DFT results

Within DFT (r2SCAN), Nb4PdPt3Ge4 [Pm] is found to have a density of states within about 0.4 eV of the Fermi level of 0.548 states/eV per atom, a shear modulus (Hill average) of 64.34 GPa, a Young's modulus (Hill average) of 174.5 GPa, an energy of mixing from NbPtGe and NbPdGe in the Pnma structure of -3.199 meV/atom, a Poisson's ratio (Hill average) of 0.356 and a longitudinal speed of sound in a polycrystal of 4.950 km/s.
BaLa2Ru6Sb6 [Fmmm] was studied in DFT (r2SCAN), where its density of states within about 0.4 eV of the Fermi level equals 0.478 states/eV per atom and its energy of mixing from BaRu2Sb2 and LaRu2Sb2 in the I4/mmm structure equals 19.17 meV/atom.